{"formula": "Hf-Pd compound Hf4Pd", "sg": "I4/mmm, No. 139", "xc": "PBEsol", "bulk modulus B [GPa]": 123}
{"formula": "MgTiIr2", "sg": "Fm-3m", "xc": "r²SCAN", "bulk modulus B [GPa]": 217}
{"formula": "ordered TiS0.5Se0.5Te", "sg": "P3m1, No. 156", "xc": "r²SCAN+rVV10", "bulk modulus B [GPa]": 33}
{"formula": "La-Y-Cu compound LaY4Cu", "sg": "P4/mmm, No. 123", "xc": "HSE06", "bulk modulus B [GPa]": 41}